Computed values

At the ωB97M-V//ωB97X-D3(BJ) level, the unimolecular decomposition of the free RuBr(CO)$_{3}$ cation to Br + Ru(CO)$_{3}$⁺ (remark: not checked against measurements) shows a 0 K dissociation energy of 2.24 eV.

According to ωB97M-V//ωB97X-D3(BJ), the gas-phase dissociation 1,3,5-C6H3F3⁺ → C6H2F3⁺ (SMILES Fc1[c]c(F)cc(F)c1) + H (parent molecule: 1,3,5-trifluorobenzene) (remark: not checked against measurements) has a 0 K dissociation energy of 5.09 eV.

At the ωB97M-V//ωB97X-D3(BJ) level, the gas-phase dissociation SeCl(OiPr)⁺ → SeCl + OiPr⁺ (rearranged) (remark: not checked against measurements; the ion is at best metastable) shows a 0 K dissociation energy of -0.52 eV.

According to ωB97M-V//ωB97X-D3(BJ), the gas-phase fragmentation of MnI⁺ to I⁺ and neutral Mn (remark: not checked against measurements; includes a large, rough spin-orbit shift) has a 0 K dissociation energy of 4.79 eV.

According to ωB97M-V//ωB97X-D3(BJ), the gas-phase dissociation FeOBr⁻ → FeBr⁻ + O (remark: not checked against measurements; unsure, as CCSD(T) disagrees) has a 0 K dissociation energy of 5.44 eV.

At the ωB97M-V//ωB97X-D3(BJ) level, the unimolecular decomposition of the free HfHF$_{2}$ cation to F + HfHF⁺ (remark: not checked against measurements) shows a 0 K dissociation energy of 6.52 eV.

According to ωB97M-V//ωB97X-D3(BJ), removal of one neutral OH fragment from the free Lu(OH)$_{3}$⁻ ion to leave Lu(OH)$_{2}$⁻ (remark: not checked against measurements) has a 0 K dissociation energy of 4.60 eV.

At the ωB97M-V//ωB97X-D3(BJ) level, removal of a neutral NH$_{2}$ fragment from InF(NH$_{2}$)⁺ in vacuum to leave InF⁺ (remark: not checked against measurements) shows a 0 K dissociation energy of 3.09 eV.